[CHGNet 0.3.0 (machine-learned potential)] IrCu2 (space group I4/mmm), -0.5% biaxial strain in the (110) plane: energy relative to the unstrained cell = 0.294 meV/atom, mean in-plane stress, positive in tension = -0.751 GPa
[LDA] CdPbTe2 (space group R3m): mean electron mass = 0.40 electron masses